Simulation summary

Calculations on the neutral V_C defect (next to 2 Ta and 4 Ti) in C2 Ta1 Ti3 (space group R3̄m) (24-atom cell) with PBEsol yield a density of states N(E) averaged over approximately EF ± 0.4 eV of 0.722 states/eV per atom.